Simulation summary

crystal	space group	method	energy of the lowest competing structure found in a search relative to this crystal (both relaxed with a machine-learning potential, not DFT) [meV per atom]
Cd₂Cs	Cmcm	a learned potential	0.0
Be₂La₂MgSi₄	Cmmm	a learned potential	-105
trisodium phosphate (Na₃PO₄)	Pmn2₁	a learned potential	-7